{"compound": "In3Al2P5", "space_group": "Imm2", "system": "neutral Cu interstitial, 30-atom cell, from the pure elements", "method": "MACE-MPA-0 (machine-learned potential)", "defect formation enthalpy ΔHf [eV]": 1.25}